Computed values

| formula | space group | system | experimental value | method | remark | result |
|---|---|---|---|---|---|---|
| monoclinic Ag₇AuAlGeSb | Cm | - | - | HSE | - | volume 18.1 Å³ per atom |
| orthorhombic beryllium mercury sulfide BeHgS₂(1 0 0) slab | Pna2₁ | 9.6 Å thick layer | - | HSE12s | - | electron affinity 3.85 eV |
| orthorhombic intermetallic Ca₂Al₃(1 0 0) slab | Fdd2 | 7.6 Å thick layer | - | TASK | - | density of states within about 0.2 eV of the Fermi level 0.523 states/eV per atom |
| SrZnGa | P63/mmc | Ag substituting for Zn, 1 in 8 | - | HSE | - | substitution energy 0.20 eV |
| LiZn2AlO4 | I-42m | Pb substituting for Al, 1 in 5 | - | r²SCAN | - | computed widest gap near the Fermi level 1.336 eV; computed gap between filled and empty levels 0.173 eV |
| TiPtGe2 | Pmc21 | (010) surface, 19.3 Å film | - | rev-vdW-DF2 | doubtful: it includes the strain energy of another functional's geometry | surface energy 1.54 J/m² |
| tetragonal beryllium mercury zinc telluride BeHgZn₂Te₄ | I-4 | substitutional gallium impurity at the zinc site (GaZn) (site 2 of 2), sublattice concentration 1/10 | - | r²SCAN | - | lattice constant a 6.138 Å; lattice constant c 12.22 Å; mean distance from the doped site to its 4 nearest neighbours 2.795 Å; change in volume per atom 1.107 % |
| tungsten molybdenum selenide W₂Mo₃Se₁₀ | - | substitutional phosphorus impurity at the selenium site (PSe) (site 2 of 5) in a sheet, sublattice concentration 1/20 | - | TASK | - | net spin moment of the cell 1 μB |
| orthorhombic intermetallic Fe₄Co₃Ni | Pmmm | - | - | N12 | - | density of states within about 0.4 eV of the Fermi level 1.103 states/eV per atom; spin polarisation near the Fermi level -74.78 %; largest spin moment on one atom 2.682 μB |
| monoclinic Sn₄Ge₄Se₅Te₃ | Pm | - | - | r²SCAN+rVV10 | - | hole mass (harmonic mean over directions) 0.347 m_e |
| intermetallic CaLa₂Ir | - | (11-20)-oriented slab, thickness ≈ 8 Å, indices referred to the ordered cell, Y substituted for the outermost Ca | - | HSE | - | density of states within about 0.2 eV of the Fermi level 0.790 states/eV per atom; spin polarisation near the Fermi level 16.92 %; largest spin moment on one atom 0.732 μB |
| Cu6InSn | P-6m2 | (11-20) surface, 5.4 Å film | - | HISS | doubtful: it includes the strain energy of another functional's geometry | surface energy 1.10 J/m² |
| Mo2Ru3Co3 | Amm2 | neutral Mo-on-Co antisite (site 2 of 2), 32-atom cell, from the pure elements | - | r²SCAN | - | defect formation energy 0.61 eV |
| monoclinic ZrMo₂Se₄Te₂ | Cm | 2D sheet, 1L | - | vdW-DF3-opt1 | doubtful: it includes the strain energy of another functional's geometry | energy of formation -0.58 eV per atom |
| tetragonal intermetallic LaYBi(1 0 0) slab | P4/nmm | 11.5 Å thick layer | - | r²SCAN+SOC | doubtful: it includes the strain energy of another functional's geometry | surface energy 0.94 J/m² |
| tetragonal intermetallic CaSc₂In₃ | P4/mmm | substitutional lanthanum impurity at the calcium site (LaCa), sublattice concentration 1/4 | - | BEEF-vdW | - | density of states within about 0.4 eV of the Fermi level 0.726 states/eV per atom |
| orthorhombic scandium niobium oxide ScNbO₄ | Pnc2 | substitutional germanium impurity at the niobium site (GeNb), sublattice concentration 1/8 | - | r²SCAN | - | lattice constant a 5.090 Å; lattice constant b 4.809 Å; lattice constant c 5.668 Å; mean distance from the doped site to its 4 nearest neighbours 1.839 Å; change in volume per atom -1.012 % |
| monoclinic intermetallic La₃ScNi₈ | Cm | neutral lanthanum vacancy (VLa) (next to 4 La and 12 Ni), 36 atoms per supercell, pure elements as reference | - | HSE | doubtful: it includes the strain energy of another functional's geometry | defect formation energy -0.99 eV |
| tetragonal ytterbium silver silicide YbAg₂Si₂ | I4/mmm | substitutional lithium impurity at the silver site (LiAg), sublattice concentration 1/10 | - | HSE12s | - | density of states within about 0.4 eV of the Fermi level 0.261 states/eV per atom |
| tetragonal K₂RuCl₄Br₂(1 0 1) slab | I4/mmm | 11.4 Å thick layer | - | HSE | - | net moment 0.22 μB per atom |
| orthorhombic WMo₂Ge₄Si₂(1 1 0) slab | Fmm2 | 8.0 Å thick layer | - | MACE-MPA-0 (machine-learned potential) | - | surface energy 1.73 J/m² |
| monoclinic Ga₅AlAs₂Sb₄ | Pm | - | - | MACE-MPA-0+D3(BJ) (machine-learned potential) | - | bulk modulus 57 GPa |
| CrAsTe | P213 | (001) surface, 9.4 Å film | - | r²SCAN | - | computed band gap 0.25 eV |
| triclinic InCrBF₆ | P1 | substitutional oxygen impurity at the fluorine site (OF) (site 4 of 6), 16.7% O-doped | - | r²SCAN+rVV10 | - | net spin moment of the cell 3 μB; largest spin moment on one atom 2.643 μB |
| hexagonal intermetallic ScRe₂ | P6₃/mmc | - | a = 5.264, c = 8.584 Å (MgZn2 type (C14)) | GGA-PBEsol | - | density 13.70 g/cm³; mean distance to the nearest neighbour 2.723 Å; lattice constant a 5.240 Å; lattice constant c 8.511 Å; mean distance from Sc to its nearest neighbour 3.037 Å |
| rhombohedral lutetium copper oxide LuCuO₂ | R-3m | - | - | GGA-PBEsol | - | elastic constant C33 320.9 GPa; elastic constant C44 14.66 GPa; Poisson's ratio (Hill average) 0.371 |
| monoclinic Ni₄Au₂CuAgPb₈ | C2/m | - | - | HSE | - | density of states within about 0.4 eV of the Fermi level 0.440 states/eV per atom |
| CoNiCu2 | P-6m2 | - | - | HSE | doubtful: the cells may be in different spin or electronic states, so their differences needn't come from the stated change | net moment 0.58 μB per atom |
| orthorhombic sodium oxide NaO(0 1 0) slab | Immm | 14.5 Å thick layer | - | HISS | - | electron affinity 1.59 eV |
| monoclinic Pd₇ZnSb₂As₂ | C2/m | - | - | BEEF-vdW | - | density of states within about 0.4 eV of the Fermi level 0.446 states/eV per atom |
| trigonal TaNbCN | P3m1 | substitutional chlorine impurity at the nitrogen site (ClN) (site 3 of 3), sublattice concentration 1/12 | - | HSE12s | - | density of states within about 0.4 eV of the Fermi level 0.296 states/eV per atom |
| Ga3Al5As8 | Pm | neutral Al vacancy (site 3 of 5), 32-atom cell, from the pure elements | - | GGA-PBEsol | doubtful | defect formation energy 3.80 eV |